Within rev-vdW-DF2, Al(CH₃)F₂ adsorbed on the Mo (321) facet is found to have a shortest Al–Mo bond length between adsorbate and surface of 2.83 Å, a shortest F–Mo bond length between adsorbate and surface of 2.14 Å, an adsorbate Al–C bond length of 1.97 Å, an adsorbate C–H bond length of 1.10 Å and an adsorbate Al–F bond length of 1.83 Å.